Simulation summary

* WCoCu (I4mm): r2SCAN meta-GGA E_f 0.3 eV/atom
* rhombohedral Hf₂NbMo₃ (R3̄m): MN12-SX computed energy gap 0.0 eV
* rhombohedral Li₃NbS₃Se (R3m): PET-OMat-S (machine-learned potential) second-order elastic constant C44 10.92 GPa, ν (Hill average) 0.248, longitudinal wave velocity of the polycrystalline aggregate 3.089 km/s, speed of sound (shear waves, polycrystal) 1.787 km/s, θ_D from the mean sound velocity 192.1 K
* tetragonal Fe₄TiSi₃ (P4/mmm): GGA-PBEsol (remark: without LO-TO splitting) highest Γ-point phonon frequency 477 1/cm